Calculated properties

rev-vdW-DF2//r2SCAN+rVV10 run on H-terminated Si0.5Ge0.5(100)-(2×1) surface with one H per dimer atom, etch step (*Ge)2(*SiH)GeH + HCl(g) → (*Ge)2GeHCl + *SiH2 (HCl breaking the Ge-Si dimer bond), 1.22 nm² cell (remark: r2SCAN+rVV10 missed its lab check on barriers; one random arrangement of the alloy) finished: activation barrier relative to the adsorbed state = 1.17 eV, transition state energy with respect to the separated reactants = 1.04 eV, E_a,rev = 1.72 eV, maximum energy climb along the reaction path, from any state to a later one = 1.17 eV